Simulation summary

DFT (r2SCAN) predicts that Na4YbGe2Se6 in No. 5 has a number of electrons in occupied 4p states per Se atom of 4.8 and an occupied Se 4p band center relative to the valence band maximum of -3.70 eV.
r2SCAN+rVV10 predicts that Tl4SmY3S8 in R-3m (remark: 4f levels left out) has an energy above the convex hull of 1 meV per atom, a ρ of 5.94 g cm⁻³ and a ΔEf with SOC of -1.695 eV atom⁻¹.